First-principles data

## wurtzite-type GaN substituted with zinc on 12.5% of the cation sites and compensating nitrogen vacancies on 4.17% of the nitrogen sites, zero external stress, random alloy modelled by one Ga<sub>42</sub>Zn<sub>6</sub>N<sub>46</sub> SQS, no domain walls
r2SCAN+rVV10 results
remark: not checked against measurements
elastic tensor component C<sub>11</sub>: 312 GPa
elastic tensor component C<sub>12</sub>: 123 GPa
elastic tensor component C<sub>13</sub>: 93 GPa
elastic tensor component C<sub>33</sub>: 347 GPa
elastic tensor component C<sub>44</sub>: 81 GPa